formula & symmetry & case & theory & result \\
\hline
delafossite PdCoO2 & - & under uniaxial strain of +2.4% in the [11-20] direction, other dimensions fixed & PET-OMAD-S (machine-learned potential) & E(ε) − E(0) 5.753 meV atom⁻¹; uniaxial stress (tension positive) 7.430 GPa \\
α-cristobalite germanium dioxide & P41212 & +1.6% (110) biaxial strain, out-of-plane dimension fixed & PBE+D3(BJ) & E(ε) − E(0) 1.106 meV atom⁻¹; half-trace of the in-plane stress tensor (compression negative) 0.773 GPa \\
MnFeCoNi5 & Pmm2 & (001)-plane biaxial strain: -0.5% & MACE-MPA-0 (machine-learned potential) & E(ε) − E(0) 0.455 meV atom⁻¹; half-trace of the in-plane stress tensor (compression negative) -1.301 GPa \\
HfTi3Si4 & Pmmm & (001)-plane biaxial strain: +4.5% & SevenNet-l3i5 (machine-learned potential) & E(ε) − E(0) 15.74 meV atom⁻¹; half-trace of the in-plane stress tensor (compression negative) 3.188 GPa \\
CuSbPCl & P3m1 & (0001)-plane biaxial strain: -2.25% & PBE+D3(BJ) & E(ε) − E(0) 7.218 meV atom⁻¹ \\
10H-zinc sulfide & P63mc & (10-10)-plane biaxial strain: +1.6% & DFT (PBEsol) & E(ε) − E(0) 3.792 meV atom⁻¹; half-trace of the in-plane stress tensor (compression negative) 2.115 GPa \\
Ba3ZrHf2O9 & P4/mmm & +3% uniaxial strain along [001], other dimensions held & DFT (LDA) & E(ε) − E(0) 12.64 meV atom⁻¹; uniaxial stress (tension positive) 9.475 GPa \\
ScGaN2 & P4/mmm & (001)-plane biaxial strain: +1.5% & DFT (PBE) & E(ε) − E(0) 4.898 meV atom⁻¹; half-trace of the in-plane stress tensor (compression negative) 4.643 GPa \\